| crystal | symmetry | system | functional | remark | result |
|---|---|---|---|---|---|
| additional sodium atom in the amorphous Ru50Ti50 matrix | - | initially placed in the largest voids and relaxed, averaged over sites | PBEsol on r²SCAN geometries | not checked against measurements; a learned potential made the glass | solution energy (against bulk Na) 2.67 eV; solution energy at the easiest hop's saddle (against bulk Na) 3.43 eV |
| additional hafnium atom in the amorphous MoN matrix | - | initially placed in the largest voids and relaxed, averaged over sites | r2SCAN | not checked against measurements; a learned potential made the glass | solution energy (against bulk Hf) -2.21 eV |
| RhAl (rhodium aluminide) | No. 221 | I_i, lowest-energy site, I coordinated by 2 Al and 4 Rh, host Al pushed off lattice sites, I from HI with H2 released | PBEsol on rescaled r²SCAN geometries | not checked against measurements; the small cell strains the interstitial, raising its energy | solution energy (without zero-point energy) 11.60 eV; solution energy (with zero-point energy from r2SCAN) 11.63 eV |
| Ni3Si (trinickel silicide) | No. 221 | Rh_Ni | optB86b-vdW on r²SCAN geometries | not checked against measurements | solution energy (against bulk Rh and bulk Ni) 0.25 eV |
| additional antimony atom in the amorphous AlN matrix | - | defect charge -1, EF at mid-gap, mean over cells (lowest-energy site in each) | HSE06 on r²SCAN geometries | not checked against measurements; a learned potential made the glass | solution energy (against a free Sb atom) 1.49 eV |
| NbSi2 (niobium disilicide) | No. 180 | Fe_i | RPBE on r²SCAN geometries | not checked against measurements | solution energy (against bulk Fe) 1.47 eV |
| NiSi2 (nickel disilicide) | No. 225 | O bound to the Si vacancy, relative to the vacancy-free host, O adjacent to 1 Si and 2 Ni, H2O as O source and H2 as by-product, pure Si as reservoir for the removed Si | r2SCAN | not checked against measurements | solution energy (without zero-point energy) 1.49 eV; solution energy (with zero-point energy) 1.26 eV |
| TiN (titanium nitride) | No. 225 | Os_N | optB86b-vdW on r²SCAN geometries | not checked against measurements | solution energy (against bulk Os and N2) 9.48 eV |